When BaCa2LaIr (P4/mmm) is calculated with MS-B86bl, the electronic DOS in a window of about ±0.2 eV centered on the Fermi energy is 0.781 states/eV per atom.
We ran DFT (PBEsol) on ordered Sn0.25Ge0.75 (Cm) and found that its average volume per atom is 25.8 Å³ per atom.
When Rb2AuH5 (I4mm) is calculated with PET-OMAD-S (machine-learned potential), the lowest zone-centre optic mode frequency (negative when imaginary) is 58.84 cm-1.
When ScGaN2 (P4/nmm) is calculated with M06-SX, the calculated minimum vertical band gap is 1.781 eV.
We ran DFT (PBEsol) on Ba4P2O (Cmce) (biaxially strained by +1% in the (001) plane) and found that its lowest zone-centre optic mode frequency (negative when imaginary) is -58.73 cm-1.
We ran AM05 on MgTiPdIn (P4mm) (at the lattice parameters of MgTiCuIn) and found that its electronic DOS in a window of about ±0.2 eV centered on the Fermi energy is 0.906 states/eV per atom and its average Fermi velocity is 2.816 10⁵ m/s.
We ran SCAN+rVV10 on ordered Mg0.5Hg0.5S (R-3m) and found that its calculated bandgap energy is 1.84 eV.
We ran DFT (PBEsol) on CaH2 (Fm-3m) and found that its Hill shear modulus is 32.65 GPa, its VRH Young's modulus is 79.35 GPa, its c11 is 94.97 GPa, its c12 is 22.10 GPa, its c44 is 30.35 GPa and its highest Gamma-point phonon wavenumber of the calculated cell is 1084 cm-1.